First-principles data

Within r²SCAN, interstitial H in Nb4N3 (space group I4/mmm) (most stable site, H next to 6 Nb) is found to have a q_Bader(H) of -0.68 e and a V_Bader(H) of 4.7 Å^3.